First-principles data

[r²SCAN + T-matrix and Boltzmann transport] bixbyite indium oxide (No. 206), silicon substituting for oxygen, defect charge +4, off-center Si resembling an interstitial next to a vacancy, scattering by free carriers excluded, 1e20 defects per cm³ (remark: this method missed its lab check on dopants that give free carriers; the defect's scattering is probably a little low): lattice thermal conductivity at 300 K with defect scattering from force-constant changes only = 6.39 W/m-K
[DFT (r2SCAN)] (101) twin boundary in monoclinic HfO2 with N substituted on an O site, replacing O 0.2 Å from the boundary plane, charge state of -1, 0.82 nm² of boundary per solute (remark: not checked against measurements; no finite-size charge correction): energy change on moving the solute from a substitutional site in bulk HfO2 to the segregation site = 0.11 eV
[DD-RSH-CAM] silicon carbodiimide nitride (Si2CN4) (No. 41), strontium substituting for silicon: q_max (stable charge states) = 4 e, q_min (lowest stable charge state) = -2 e
[RPBE on r²SCAN+rVV10 geometries] isolated Sr atom on defective free-standing ML 1T-SnS2 (one V_S, upper S sublayer) (remark: the same calculation in r2SCAN+rVV10 missed its lab check; a lower state that displaces an atom of the sheet isn't counted): E_ads at the most favorable site, referenced to the isolated atom, positive for binding = 3.84 eV, energy of the most strongly bound site measured from the adatom state on the pristine sheet = -0.53 eV
[DFT (PBEsol)] 2×1-reconstructed (001) face of Si0.75Ge0.25 otherwise covered with hydrogen, band of the umbrella of SiH3 bonded to Si (2 modes per cell) at the reacting site after the step Si2H6(g) → SiH3* + SiH3* (at the two atoms of one dimer (bare Si and bare Si)), in-plane cell area of 2.4 nm² (remark: the product may have lower forms): mean harmonic wavenumber weighted by IR intensity = 804 1/cm
[PBEsol ΔSCF on r²SCAN+rVV10 geometries] NH/TiN(111) (1 ML, bulk-continuation N sites), Al atom (in C2H6Al; bonded to 2 C, and to 2 N of the surface) of the adsorbed product of the step N-H* + AlMe3 → N-AlMe2* + CH4, surface concentration Γ = 1.08 nm⁻² (remark: not checked against measurements; an idealized termination; the product may have lower forms): core-level Al 2p3/2 binding-energy shift (relative to Al bonded to 3 C in gaseous AlMe3, after adding the adsorbate-free surface's work function) = -3.84 eV
[PBEsol on HSE06 geometries] wurtzite aluminum nitride (No. 186), carbon-germanium pair (C_{N}–Ge_{Al}), charge +1, spin 1/2, about Cs symmetry, nucleus: N with 4 Al at 1.88 to 1.93 Å, 3.09 Å from the atom with the most spin: a_iso(¹⁴N) = 4.26 MHz, nitrogen-14 anisotropic hyperfine parameter (A∥ − a)/2 = 3.55 MHz, ¹⁴N nuclear quadrupole coupling constant = 0.51 MHz, atomic spin population (Voronoi partitioning) = 0.068 electrons
[rev-vdW-DF2//r²SCAN+rVV10] monolayer H-terminated Ge(110) (one H per top Ge atom) after uptake of a further 4.4 H atoms per nm², removal of one surface atom as GeH3(g), surface area of 1.36 nm² per cell (remark: not checked against measurements; a rebuilt layer, which a real surface needn't reach; an upper bound): energy required for removal at the least strongly held site found, any ligands being taken from the surface = 2.65 eV
[RPBE//rev-vdW-DF2] net reaction Rh(CH2CHCH2)3 (gas) + 17/2 O3 (gas) ⟶ Rh (solid) + 9 CO2 (gas) + 15/2 H2O (gas) (remark: this method missed its lab check, putting depositions too far uphill): reaction energy without zero-point or thermal corrections = -66.11 eV, reaction free energy ΔG(T = 200 °C, pi = 1 bar for each gas) = -70.31 eV, reaction free energy ΔG(T = 300 °C, pi = 1 bar for each gas) = -71.27 eV, reaction free energy ΔG(T = 400 °C, pi = 1 bar for each gas) = -72.21 eV
[DD-r²SCAN] cubic yttrium oxide (No. 206), calcium-zirconium pair (Ca_{Y}–Zr_{Y}), minimum-energy configuration at every charge state (remark: the supercell may bias an open shell's anisotropy; not checked against measurements): minimum dE_f/dε over defect orientations for biaxial tensile strain in the (001) plane, q = +1, EF at the VBM = 25 meV/%, upper bound over defect orientations of the formation energy change per unit tensile biaxial strain in the (001) plane, charge +1, Fermi level at VBM = 49 meV/%, lowest slope of formation energy vs. tensile strain among defect orientations, uniaxial stress along [110], charge +1, Fermi level at the valence band maximum = -5 meV/%, max. dE_f/dε over orientations (uniaxial stress ∥ [110], tensile ε > 0, q = +1, EF = E_VBM) = 44 meV/%
[DFT (r2SCAN)] amorphous 2:1:3 indium-gallium-zinc oxide, O atom (bonded to 2 In and 1 Ga; 3.80 Å from the defect) at interstitial H (charge -1; as a hydroxyl; nearest metals Zn at 2.4 Å, Ga at 2.5 Å, Ga at 2.5 Å, Ga at 2.6 Å and Zn at 3.3 Å) (remark: such values missed their lab check; a learned potential made the glass; metals trap two of the electrons, and in HSE06 such forms are almost never as stable as charge +1; includes a lasting rearrangement of the glass): C_Q(¹⁷O) = 5.10 MHz, asymmetry parameter of the nuclear quadrupole interaction = 0.30
[ωB97M-V/SMD//B3LYP-D4] the third intermediate in the aqueous cleavage of the Si-N bond of SiF3-NHSiH3 (a cluster model of silicon nitride) by HF2⁻, 2 further explicit waters, etchant at 1 mol/L, associative path; at this point: adduct: Wiberg bond order (WBO) of the silicon–nitrogen bond to the leaving group = 0.42, IAO partial charge of the central Si = 1.97 e, IAO charge on the leaving N = -0.94 e, new-bond Si–O Wiberg index = 0.50
[r²SCAN+rVV10] a single H adatom on Re(0001): shortest distance to an Re atom at the most stable adsorption site = 1.94 angstrom, height above the topmost atom of the clean surface at the most stable adsorption site = 1.07 angstrom, atoms-in-molecules (AIM) charge at the lowest-energy site = -0.39 e, adatom spin moment magnitude (Hirshfeld) at the preferred adsorption site = 0.00 μB, E(hcp) − E(fcc) = -0.024 eV
[DFT (r2SCAN)] amorphous 3:1:1 indium-gallium-zinc oxide, O atom (bonded to 1 In, 1 Ga and 1 Zn; 3.11 Å from the defect) at an O vacancy holding one H (charge -1; as H on metal; the missing O was bonded to 2 In and 2 Zn; nearest metals Zn at 1.7 Å, Zn at 1.9 Å, In at 2.4 Å, Zn at 2.5 Å and Ga at 3.2 Å) (remark: such values missed their lab check; a learned potential made the glass; it may ionize in a larger cell; metals trap two of the electrons, and in HSE06 such forms are almost never as stable as charge +1; includes a lasting rearrangement of the glass): C_Q(¹⁷O) = 3.97 MHz, asymmetry parameter of the nuclear quadrupole interaction = 0.79
[HSE06 on r²SCAN geometries] amorphous 2:3:1 indium-gallium-zinc oxide, 36 Ga atoms, quenched sample no. 5, free of defects (remark: such values missed their lab check; a learned potential made the glass): mean absolute C_Q(⁷¹Ga) (all sites) = 15.3 MHz, mean absolute ⁷¹Ga C_Q of the 23 GaO4 sites = 15.1 MHz, mean absolute ⁷¹Ga C_Q of the 13 GaO5 sites = 15.6 MHz
[PBE0-D3(BJ) on r²SCAN+rVV10 geometries] vitreous Zr2Al2O7, one Kr atom, site of lowest insertion energy in one supercell, nearest atom of the unperturbed glass 2.19 Å from its center, tightest contact Kr–O 2.61 Å (remark: not checked against measurements; a learned potential made the glass; bonds of the glass change): solution energy (relative to the free gas, negative if bound) = 1.86 eV
[r²SCAN on HSE06 geometries] alpha-quartz silica, tin-lithium pair (Sn_{Si}–Li_{i}), charge 0, spin 1/2, about C1 symmetry, nucleus: O with 1 Si at 1.60 Å, 1 Li at 1.83 Å and 1 Sn at 2.11 Å, 2.11 Å from the atom with the most spin: atomic spin population (Voronoi partitioning) = 0.165 electrons
[rev-vdW-DF2] 2-atom Sb nanocluster on the (0001) face of 4H-SiC, with one hydrogen atom bound to each outermost silicon atom, no chemical reaction with the support (remark: the same calculation in r2SCAN+rVV10 missed its lab check): ΔE(upright or heaped − flat-lying) = 0.03 eV
[ωB97M-V/C-PCM//B3LYP-D4] the aqueous cleavage of the Si-O bond of Si-OH at a corner of the cube Si8O12, whose other corners bear H (a cluster model of SiO2) by HF, 3 further explicit waters, etchant at 1 mol/L, associative path (remark: this method missed its lab check): ΔG‡(25 °C, largest rise from reactants or any earlier minimum) = 78.0 kJ/mol, per-bond log10 TST rate (rate in s⁻¹) for 1 M etchant at T = 25 °C = -0.9
[r²SCAN on r²SCAN+rVV10 geometries] vitreous GeS2, reaction Ge-S + NH3 → Ge-NH2 + H-S of one molecule with one Ge-S bond, lowest of all such bonds tested (remark: barely checked against measurements; a learned potential made the glass; probably about 0.2 eV too low, to judge by coupled cluster on molecules; the attacked bond doesn't fully break): transition-state energy relative to the gas-phase molecule and pristine glass = -0.06 eV
[ωB97X-D3(BJ)] gaseous NbH(SiH2Cl)Cp2Cl: electric dipole moment = 5.94 D
[ωB97M-V/C-PCM//B3LYP-D4] reaction of the F⁻ anion with Sn(OH)3–OSn(OH)3 (model compound for SnO2) that cleaves the Sn–O linkage in water, plus 4 explicit H2O, etchant conc. 1 M, route beginning with attachment of the incoming group to the metal (remark: this method missed its lab check; the metal has fewer neighbors than in many solids, so may react far more easily than its film; the metal may hold too few waters; ωB97M-V's barriers on metals are below measured ones; forms with a further bridge, which can be much lower, were left out): ΔG‡(25 °C, largest rise from reactants or any earlier minimum) = 45.7 kJ/mol, per-bond log10 TST rate (rate in s⁻¹) for 1 M etchant at T = 25 °C = 4.8
[DFT (r2SCAN)] amorphous In-Ga-Zn oxide (In:Ga:Zn = 1:1:4), O atom (bonded to 1 In, 2 Ga and 1 Zn; 2.59 Å from the defect) at interstitial H (charge -1; as H on metal; nearest metals Zn at 1.6 Å, Ga at 2.2 Å, Ga at 2.6 Å, Ga at 3.0 Å and Zn at 3.1 Å) (remark: such values missed their lab check; a learned potential made the glass; usually not the lowest form at this charge; includes a lasting rearrangement of the glass; the sign means little, as η is near 1): C_Q(¹⁷O) = 2.20 MHz, asymmetry parameter of the nuclear quadrupole interaction = 0.93
[binary-encounter-Bethe (BEB) theory on G0W0 levels//ωB97X-D3(BJ)] gaseous BMe3(PH3), name: trimethyl(phosphine)boron (remark: this method missed its lab check): peak total electron-impact ionisation cross-section = 17.6 Å²